{"formula": "SrMg2Zn2", "sg": "I4/mmm", "xc": "r²SCAN+rVV10", "computed Eg [eV]": 0.00}